Computed values

At the r2SCAN level, vacancy-assisted lanthanum migration in hexagonal C₂SiTi₃ [P6₃/mmc] (on Si's site, paired with a vacancy of Si) shows a Q_Bader(La), lowest-energy state of 0.17 e, a La magnetic moment in the lowest-energy configuration of 0 Bohr magnetons, a defect-induced volume change upon relaxation, lowest-energy state of 13.8 Å³, a minimum La-Ti distance in the ground state of 2.52 angstrom and a minimum La-Si distance in the ground state of 3.03 angstrom.

At the r2SCAN level, tantalum-site lanthanum (La_Ta) in hexagonal Si₂Ta [P6₂22] shows a partial charge on lanthanum from Bader analysis of 0.91 e, a magnetic moment on the La atom of 0 Bohr magnetons, a defect relaxation volume of 20.3 Å³, a nearest La–Si separation of 2.73 angstrom and a nearest La–Ta separation of 3.26 angstrom.

According to r2SCAN, lanthanum interstitial in amorphous Y₂O₃ (charge +3, mean over cells' lowest sites) (remark: a learned potential made the glass) has an atoms-in-molecules (AIM) charge on La of 2.08 e and a net magnetic moment (spin) of 0.0 Bohr magnetons.

At the r2SCAN level, niobium-site lanthanum (La_Nb) in tetragonal N₃Nb₄ [I4/mmm] (the lowest of the inequivalent sites) shows a partial charge on lanthanum from Bader analysis of 1.38 e, a magnetic moment on the La atom of 0 Bohr magnetons, a defect relaxation volume of 11.9 Å³, a nearest La–N separation of 2.38 angstrom and a nearest La–Nb separation of 3.07 angstrom.